First-principles data

ordered Sn0.5Si0.5O2 [Cmmm], uniaxial [001] strain of -1% by PBEsol → calculated energy band gap 2.11 eV
Br2 Cl4 Cs2 Zr1 [C2/m] by LDA (remark: doubtful) → hole effective mass (harmonic mean over directions) 2.735 m_e
In1 O2 Rb1 [R3m] by mBJ (remark: doubtful) → hole effective mass (harmonic mean over directions) 2.304 m_e
Hf1 Mo1 Pt4 [Pmmm] by PBEsol → average volume per atom 15.6 A^3/atom
Nb1 Pt4 W3 [I4/mmm] by r2SCAN+D3(BJ) → ΔHf -0.32 eV/atom
F2 Ga2 Mo1 O8 W1 [P-4m2], uniaxial [100] strain of +1.6% by r2SCAN+D3(BJ) → ΔE vs. the undeformed cell 1.989 meV per atom, uniaxial stress (+ tensile, − compressive) 3.064 GPa
Nb3Al2 [P4/mbm] by optB88-vdW → calculated energy band gap 0.00 eV
C4 Sn3 Ti1 [P3m1] by PBEsol → static dielectric constant κ 16.5
Ca2 Hf1 O1 S3 [Immm] by PBEsol → average volume per atom 20.5 A^3/atom
MgLaCd2 [Fm-3m] by r2SCAN+SOC → ΔHf -0.38 eV/atom
Al3 B8 Sc1 [P6/mmm] by PET-OMAD-S (machine-learned potential) → elastic stiffness constant C44 49.80 GPa, highest Gamma-point phonon wavenumber of the calculated cell 943.2 cm^-1, mixing enthalpy with respect to P6/mmm ScB2 and P6/mmm AlB2 -21.19 meV per atom, Voigt-Reuss-Hill Poisson ratio ν_VRH 0.227, longitudinal acoustic velocity (polycrystalline average) 10.09 km s⁻¹, polycrystalline transverse sound velocity 5.996 km s⁻¹
gray As, -3% [11-20] uniaxial strain, lateral dimensions fixed by LDA → lowest Γ-point phonon frequency excluding acoustic modes (imaginary reported as negative) 151.0 cm^-1